Calculated properties

r²SCAN+rVV10 gives TiS₂ (P6₃mc, No. 186) (remark: without LO-TO splitting) an ω_max(Γ) of 400 cm-1.

DFT (r2SCAN) gives M′-SmTaO₄ (remark: without LO-TO splitting) an ω_max(Γ) of 810 cm-1.